According to r²SCAN, Mo2Sn30Ge15Si15Sb2 in P1 has a V/N of 28.3 A^3/atom.

According to r²SCAN, triclinic Li$_{4}$Ca$_{3}$Si$_{2}$N$_{6}$ in P$\bar{1}$, #2 has a heat of formation of -1.15 eV/atom.

According to a calculation of effective masses (r²SCAN on HSE06's structure, without spin-orbit coupling), monoclinic sodium tantalum oxide (Na$_{6}$Ta$_{4}$O$_{13}$) in P2$_{1}$, #4 has a splitting between the lowest and next conduction bands at the conduction band minimum of 0.01 eV, a closest approach in energy of the top valence band to the next lower band around the VBM of 0.00 eV, a minimum eigenvalue of the hole effective-mass tensor of 2.44 m₀, a magnitude of the exchange splitting of the valence band edge of 0.00 eV and a vertical energy spacing from the valence band edge to the next band below of 0.02 eV.

According to r²SCAN+rVV10, Ba2AgO3 in Immm has a mass per unit volume of 6.66 g/cc, an energy above the convex hull of competing phases of -47 meV/atom, a cohesive energy (E$_{coh}$) of 4.80 eV/atom and a density of states at the Fermi level of 0.10 per eV per atom.

According to PBEsol against the same mixture relaxed again, Al3O4(OH) in Cc (compare: mixture) has a PBEsol decomposition energy ΔE$_{decomp}$ (compound minus competing-phase mixture) of 33 meV/atom.

According to r²SCAN, tetragonal Cu$_{2}$AuBeZn intermetallic in I4mm, #107 has a magnetic moment of 0.00 μ_B/atom.

According to HSE06, orthorhombic potassium tantalum niobium oxide (K$_{3}$TaNb$_{2}$O$_{9}$) in Cmm2, #35 has a magnetic moment of 0.00 μ_B/atom.

At the HSE06 level, tetragonal copper zinc cobalt sulfide (CuZn$_{2}$CoS$_{4}$) in I$\bar{4}$2m, #121 shows a calculated energy gap of 0.00 eV.

According to r²SCANh, luzonite-type InGa3P4 in P-43m has a calculated smallest direct gap of 2.14 eV, a calculated E$_{g}$ (with SOC) of 2.10 eV, a mass per unit volume of 4.34 g/cc and an energy above the convex hull of competing phases of 26 meV/atom.

According to r²SCAN, Y2MgBe2Si2O10 in P21 has a mass per unit volume of 3.90 g/cc, an energy above the convex hull of competing phases of 107 meV/atom and a cohesive energy (E$_{coh}$) of 6.50 eV/atom.

At the r²SCAN+rVV10 level, the (-111) surface of Cu2ZnGeTe2S2 in P1 (remark: may be polar) shows a surface energy per unit area of 0.59 J/m².

According to r²SCAN, a (101)-oriented monoclinic Al$_{14}$P$_{8}$Te$_{9}$ surface in P2$_{1}$, #4 (remark: perhaps lowered by a distortion) has a surface energy per unit area of 0.39 J/m².

At the HSE06 level, rhombohedral magnesium nickel nitride (Mg$_{2}$NiN$_{2}$) in R$\bar{3}$m, #166 shows a calculated smallest direct gap of 3.02 eV.

At the r²SCAN+rVV10 level, hexagonal actinium(III) iodide (AcI$_{3}$) in P6$_{3}$/m, #176 shows a calculated smallest direct gap of 3.26 eV.

At the r²SCAN level, the neutral carbon vacancy in hexagonal vanadium gallium carbide (V$_{4}$GaC$_{3}$) in P6$_{3}$/mmc, #194 (C-rich limit) shows a defect formation energy of 0.33 eV.

At the LDA level, the (001) surface of monoclinic potassium scandium selenide (K$_{4}$Sc$_{14}$Se$_{21}$) in C2/m, #12 shows a surface energy per unit area of 0.30 J/m².